Calculated properties

crystal & symmetry & theory & ρ [g/cm³] & E_hull (compound itself excluded from the hull) [meV atom⁻¹] & atomization energy per atom [eV/atom] \\
\hline
CrInNbO7 & P-1, No. 2 & r²SCAN+rVV10 & 3.92 & 58 & 5.47 \\